Calculated properties

Si(111), with one H on each top Si atom, etch step (*Si)GeBr3 + HF(g) → *SiH + GeBr3F(g) (HF breaking the last Ge-Si back bond), 1.15 nm² cell by RPBE//r2SCAN+rVV10 (remark: r2SCAN+rVV10 missed its lab check on barriers; a lower path may exist) -> Ea from the adsorbed state 2.31 eV, transition-state energy vs. reactants at infinite separation 2.26 eV, Ea,rev (from the adsorbed products) 2.42 eV
bare Ru(0001), reaction TiCl4 → TiCl3* + Cl* at a full inhibitor layer of acetic acid (bound by AcOH → C2H3O2* + ½ H2; 7.6 per nm²), less one molecule per cell,, 1.57 nm² cell by optB88-vdW//r2SCAN+rVV10 (remark: not checked against measurements; from a constrained structure, not a true saddle; includes a rearrangement of the surface; the top may be a constrained point on the way into the layer) -> ETS − E(separated reactants) 0.13 eV, transition-state destabilization by the inhibitor (positive if raised), inhibited minus uninhibited surface at their respective best sites 2.80 eV
orthorhombic (Pca2_1) Hf0.5Zr0.5O2(111) ferroelectric capacitor with Ru(0001) electrodes at zero bias, 6 cation planes thick, ordered alloy, hcp Ru strained to fit the film, abrupt single-domain model, polarization counted from cubic fluorite, polarized from bottom to top, with one O vacancy just under cation plane 2 from the bottom (by its place in the cubic fluorite), on a site that is threefold in the bulk, one per 45 Å², neutral cell, planes counted from the interface that the polarization points away from by r2SCAN+rVV10 (remark: not checked against measurements; the defect is spread over several sites) -> out-of-plane polar displacement of cations relative to anions in cation layer 1 -0.17 Å, out-of-plane polar displacement of cations relative to anions in cation layer 2 0.14 Å, out-of-plane polar displacement of cations relative to anions in cation layer 3 0.16 Å, out-of-plane polar displacement of cations relative to anions in cation layer 4 0.18 Å, out-of-plane polar displacement of cations relative to anions in cation layer 5 0.18 Å, out-of-plane polar displacement of cations relative to anions in cation layer 6 0.23 Å
4H-SiC, vanadium incorporated on the silicon sublattice paired with sulfur incorporated on the carbon sublattice, 4H phase, defect charge +2, point group Cs but approximately C3v by PBEsol at r2SCAN's lattice -> interatomic distance d_S–Si from the defect S, averaged over 3 adjacent Si atoms 2.199 Å
gas-phase protolysis Pt(CH3)3Cp + CH3OH → Pt(CH3O)(CH3)2Cp + CH4 by transition-state theory with Eckart tunneling on r2SCAN-D4//ωB97X-D3(BJ) (remark: the same calculation in ωB97M-V missed its lab check on rates) -> log₁₀[k∞(100 °C)/(cm³ molec⁻¹ s⁻¹)] -35.5, log₁₀[k∞(200 °C)/(cm³ molec⁻¹ s⁻¹)] -31.3, log₁₀[k∞(300 °C)/(cm³ molec⁻¹ s⁻¹)] -28.4, log₁₀[k∞(400 °C)/(cm³ molec⁻¹ s⁻¹)] -26.3
InGaZnO4 in the amorphous phase, O atom (neighbours Ga at 1.91 Å (which has 4 O), In at 2.21 Å (4 O), In at 2.33 Å (6 O), In at 2.42 Å (6 O); 1.95 Å from the defect) at an O vacancy (charge +2; the missing O was bonded to 3 In and 1 Zn; nearest metals In at 2.2 Å, Zn at 2.3 Å, In at 2.4 Å, In at 2.6 Å and Ga at 3.1 Å) by HSE06 on r2SCAN geometries (remark: such values missed their lab check; a learned potential made the glass; the sign means little, as η is near 1) -> oxygen-17 quadrupolar coupling C_Q -1.64 MHz, quadrupole asymmetry parameter η 0.80
amorphous In-Ga-Zn-O (In:Ga:Zn = 1:1:2), O atom (neighbours Ga at 1.87 Å (which has 4 O), Zn at 2.01 Å (4 O), Ga at 2.15 Å (5 O), In at 2.22 Å (5 O)), pristine structure from quench run 3, 1 eV line broadening, absolute energy scale set by the measured peak of ZnO by LAK with a full core hole on r2SCAN geometries (remark: not checked against measurements; a learned potential made the glass) -> O K-edge XAS peak cross-section (1st of 3 peaks) 1.00 Mb, X-ray absorption cross-section σ at the 2nd of 3 O K-edge peaks 0.98 Mb, O K-edge XANES intensity at the top of peak 3 of 3 (as a cross section) 0.96 Mb
Mg and Ta co-doped wurtzite GaN (16.7% and 8.33% of cation sites, respectively), cell and ions relaxed to zero stress, single Ga36Mg8Ta4N48 SQS cell by GGA-PBEsol (remark: not checked against measurements) -> square of the thickness-mode electromechanical coupling factor kt 3.3 %
alpha-quartz SiO2 [#154], B_Si center, total magnetic moment 2 μB for q = +1 and 1 μB for q = 0, metastable configuration at q = +1 by r²SCAN (remark: the same atoms are lower as another defect; one charge would lose its carrier to a band) -> mass-weighted lattice relaxation ΔQ between the +1 and 0 charge states 4.65 amu^½ Å, maximum atomic displacement between charge states +1 and 0 0.65 Å
Mg1 O1, As_i center, [defect] = 1×10²⁰ cm⁻³, q = +3, ignoring scattering from mobile carriers by PBEsol (partly with r2SCAN force constants) + T-matrix and Boltzmann transport (remark: the same calculation in r2SCAN missed its lab check on dopants that give free carriers; the defect's scattering is probably a little low) -> average inverse relaxation time for phonon-defect scattering at 2 THz (force-constant change ΔK only) 42 ns⁻¹, average inverse relaxation time for phonon-defect scattering at 3 THz (force-constant change ΔK only) 240 ns⁻¹, average inverse relaxation time for phonon-defect scattering at 4 THz (force-constant change ΔK only) 350 ns⁻¹, average inverse relaxation time for phonon-defect scattering at 6 THz (force-constant change ΔK only) 320 ns⁻¹, average inverse relaxation time for phonon-defect scattering at 8 THz (force-constant change ΔK only) 290 ns⁻¹, average inverse relaxation time for phonon-defect scattering at 12 THz (force-constant change ΔK only) 380 ns⁻¹
vacancy of Mo beside O on S's site in free-standing monolayer 2H-MoS2 by r2SCAN+rVV10 (remark: such values missed their lab check) -> (-/2-) thermodynamic transition level above the valence band edge 1.90 eV, (-/2-) thermodynamic transition level below the conduction band edge -0.13 eV, (-1/-2) charge transition level relative to the vacuum level -4.26 eV
clean W(110) surface, triethylaluminium adsorbed on a full inhibitor layer of (dimethylamino)trimethylsilane (bound by SiMe3(NMe2) → SiC5H14N* + ½ H2; 2.0 per nm²), lateral cell area 1.48 nm², under 10 Pa of gas by transition-state theory on optB88-vdW//r2SCAN+rVV10 (remark: not checked against measurements; with estimated vibrations) -> common logarithm of the fraction of sites occupied by the intact molecule at equilibrium at 250 °C, disregarding reactions -6.9
vacuum-separated ZrO2 (001) slab containing 6 cation layers and constructed from the monoclinic structure (space group P21/c), Cl substituted for O at 2 Cl per O, 1 O replaced per 27 Å² on each face by HSE06 on r2SCAN+rVV10 geometries (remark: not checked against measurements; the k-mesh can miss a band edge) -> mean IE of the two faces 9.00 eV, EA (average of both surfaces) 4.00 eV, calculated energy gap (counting any surface states) 5.00 eV
the gas-phase dissociative ionization e⁻ + AlMe2(OMe) → AlMe2⁺ + OCH3 + 2 e⁻ by B2GP-PLYP-D3(BJ)//ωB97X-D3(BJ) (remark: not checked against measurements) -> thermochemical threshold at 0 K 11.11 eV
gaseous Si(OMe)3(OiPr), name: isopropoxytrimethoxysilane by ωB97X-D3(BJ) -> zero-point energy correction 6.250 eV
cerium-doped Pca2_1 HfO2 (6.25% of cation sites) with the dopants filling neighbouring cation planes perpendicular to the polar c axis successively, uniform P → −P switching, polar ↔ spacer layer conversion, unstressed Hf30Ce2O64 cell by r2SCAN+rVV10 (remark: not checked against measurements; another path to the same state is lower) -> polarization reversal barrier 82.7 meV per formula unit
Li and V co-doped wurtzite AlN (16.7% and 16.7% of cation sites, respectively), cell and ions relaxed to zero stress, single Al32Li8V8N48 SQS cell by r2SCAN+rVV10 (remark: only r2SCAN+rVV10 found the lowest electronic state) -> V per cation 21.23 Å^3, c-to-a ratio 1.564, u_avg (wurtzite internal parameter) 0.3976
gaseous XeF2, name: xenon difluoride by ωB97M-V//ωB97X-D3(BJ) -> weight of F-centered 2p orbitals in the relaxed anion's excess-electron orbital 65 %, weight of Xe-centered 5p orbitals in the relaxed anion's excess-electron orbital 33 %, √⟨r²⟩ of the excess-electron orbital at the anion's equilibrium structure 1.6 Å
a shorted capacitor of wurtzite Al0.67Sc0.33N (0001) between Al(111) electrodes, 8 cation planes thick, ordered alloy with zigzag chains of the rarer cation, fcc Al strained to fit the film, abrupt single-domain model, with 1 N removed and 1 O added for each outermost cation at its top interface, polarized away from the top interface, at the interface that the polarization points away from by r2SCAN+rVV10 (remark: not checked against measurements) -> distance between the film's outermost cation plane and the first electrode plane 3.22 Å, rumpling of the electrode's first atomic plane 0.09 Å, electrode Bader charge (half nearest the interface) -1.38 e/nm², ⟨q_Bader⟩ of the film's outermost O atoms -1.65 e, furthest extent of the film's oxygen beyond its last cation layer towards the electrode 0.27 Å
N_O in amorphous In-Zn oxide (In:Zn = 1:2), in place of an O atom that had three Zn nearest neighbors at 1.86, 1.90 and 1.90 Å by HISS (remark: a learned potential made the glass; not checked against measurements, and a related check on crystals missed; one site in one model) -> (+/-) thermodynamic transition level below the conduction band edge 0.82 eV, (+/-) thermodynamic transition level above the valence band edge 2.31 eV
L11 PtCu [#166] by PBEsol + Boltzmann transport (remark: the same calculation in r2SCAN missed its lab check) -> phonon-limited electrical resistivity along a at 295 K 2.76 μΩ-cm, electron-phonon resistivity at 295 K along [001] 4.45 μΩ-cm, direction-averaged phonon-limited resistivity at 295 K 3.16 μΩ-cm
amorphous In-Ga-Zn-O (In:Ga:Zn = 2:1:2), In atom (bonded to 6 O at 2.08 to 2.37 Å), defect-free, melt-quenched sample 3 by r²SCAN (remark: such values missed their lab check, which had only other elements; a learned potential made the glass; the sign means little, as η is near 1) -> ¹¹⁵In C_Q 288 MHz, quadrupole asymmetry parameter η 0.90
the reaction CH2NC* → CHNC* + H* on Ni(111) by harmonic transition-state theory on rev-vdW-DF2 (remark: this method missed its lab check on barriers) -> 200 °C forward rate constant, log10(k/s⁻¹) 5.9, 300 °C forward rate constant, log10(k/s⁻¹) 7.0, 400 °C forward rate constant, log10(k/s⁻¹) 7.7, log₁₀(k_−1/s⁻¹), reverse step, per site with θ = 1 for each reacting adsorbate, T = 300 °C 8.3
gaseous Ti(NH2)2(NMe2)⁻, anion of: diamido(dimethylamido)titanium by ωB97M-V//ωB97X-D3(BJ) (remark: a ground state's spin is unsure; spin-contaminated; the ion is at best metastable) -> ground-state multiplicity 1
native copper oxide, modeled as Cu2O(100) with 5.6 bridging OH groups per nm², versus amorphous SiO2 with 4.1 OH groups per nm², initial uptake of isopropoxodimethylaluminium with no inhibitor, precursor supplied at 10 Pa by transition-state theory on rev-vdW-DF2//r2SCAN+rVV10 (no better than guessing on published processes) (remark: this method missed its lab check on sticking probabilities; first steps on ideal surfaces, not a film's selectivity; one patch of a glass that a learned potential made; the reference surface relaxed to a lower form; the slab has a lower form; this approach missed its lab check on selectivity; uptake on SiO2 may be too high) -> log10 of the uptake rate on oxidised Cu over that on SiO2 at 150 °C 0.0, log10 of the uptake rate on oxidised Cu over that on SiO2 at 250 °C 0.0, log10 of the uptake rate on oxidised Cu over that on SiO2 at 350 °C 0.0
polar orthorhombic (Pca21) ZrO2 with Ta on 12.5% of the cation sites and compensating vacancies on 3.12% of the cation sites, stress-free, one quasi-random Zr27Ta4O64 cell, single domain, axis 1 the long one and 3 along the polarization as counted from fluorite by r²SCAN (remark: not checked against measurements) -> e33 -1.87 C m⁻², e31 -2.37 C m⁻², e32 -1.99 C m⁻², e15 -0.30 C m⁻², e24 0.90 C m⁻²
isolated system of one neutral ruthenium atom and one neutral cesium atom, lowest electronic state found, relative to the separated-atom limit by scalar-relativistic Hartree-Fock (remark: not checked against measurements) -> interaction energy at a separation of 0.35 Å 9012.3 eV, interaction energy at a separation of 0.4 Å 6233.3 eV, interaction energy at a separation of 0.45 Å 4511.0 eV, interaction energy at a separation of 0.5 Å 3355.0 eV, interaction energy at a separation of 0.6 Å 1916.3 eV, interaction energy at a separation of 0.7 Å 1114.3 eV
the gas-phase ion-pair formation e⁻ + BCl(NEt2) → B(NEt2)⁺ + Cl⁻ + e⁻ by CCSD(T)//ωB97X-D3(BJ) (remark: not checked against measurements) -> thermochemical threshold at 0 K 8.19 eV
β-Si3N4, N_i center, charge +2, Cs symmetry, atom: the defect's N, with 1 N and 1 Si as neighbours by r²SCAN -> ∠N–N–Si 163 °
isolated system of one neutral lithium atom and one neutral osmium atom, lowest electronic state found, relative to the separated-atom limit by scalar-relativistic ωB97M-V (remark: not checked against measurements) -> interaction energy at a separation of 0.125 Å 9475.8 eV, interaction energy at a separation of 0.15 Å 6741.1 eV, interaction energy at a separation of 0.2 Å 3719.2 eV, interaction energy at a separation of 0.25 Å 2261.3 eV, interaction energy at a separation of 0.3 Å 1479.7 eV, interaction energy at a separation of 0.35 Å 1012.4 eV
bare Mo(110), Mo(C6H6)2 adsorbed on a full inhibitor layer of acetylacetone (enol) (bound by Hacac → C5H7O2* + ½ H2; 3.3 per nm²), less one molecule per cell,, 1.54 nm² cell by rev-vdW-DF2//r2SCAN+rVV10 (remark: not checked against measurements; a structure isn't fully relaxed) -> non-dissociative adsorption energy (negative if bound) -0.69 eV
structurally rearranged, initially clean (001) face of monoclinic HfO2 that has adsorbed 11.4 HCl molecules per square nanometer, removal of one surface atom as H2O(g), cell area 1.05 nm² by RPBE//r2SCAN+rVV10 (remark: not checked against measurements; a rebuilt layer, which a real surface needn't reach; an upper bound) -> lowest removal energy found among the sites, with any ligands supplied by the surface 0.78 eV